Simulation summary

With r2SCAN meta-GGA, we obtain for monoclinic CaIrO4 (P21/c, monoclinic) a formation energy from the elements of -1.57 eV per atom. With r2SCAN meta-GGA, we obtain for orthorhombic Ti6NbBi (Amm2, orthorhombic) a formation energy from the elements of -0.05 eV per atom.